r2SCAN on r2SCAN+rVV10 geometries run on amorphous Si₃N₄ bearing 4.3 NH₂ groups and 4.3 NH groups per square nanometer, surface Si atom (bonded to 4 N; 3.6 Å below the adsorbate-free surface's top heavy atom) beside intact adsorbed Ti(NMe2)4, coverage 0.86 per nm² (remark: one small patch, and a learned potential made the glass; the surface is metastable, as it has a lower form; partly dissociated, with a bond stretched by over 18%; a bond of the surface opens) finished: ground-state Bader charge of Si = 3.06 e, Si Bader charge (core-hole state, incl. hole charge) = 2.98 e